Computed values

| compound | system | method | minimum bond distance r$_{min}$(Mo–O) [Å] | d$_{max}$(Mo–O) [Å] | shortest Mo–Mo bond length [Å] | longest Mo–Mo bond length [Å] | interatomic distance of the Mo-O bond (substrate to adsorbate) [Å] |
|---|---|---|---|---|---|---|---|
| Mo(110) with one threefold-site O atom per two top-layer Mo atoms (2×1 periodicity) | surface Mo atom (bonded to 2 O and 10 Mo, and to O of the adsorbate; 1.1 Å below the adsorbate-free surface's top heavy atom) beside intact adsorbed benzaldehyde, coverage 0.89 per nm² | r2SCAN+rVV10 | 2.05 | 2.08 | 2.61 | 3.20 | 2.18 |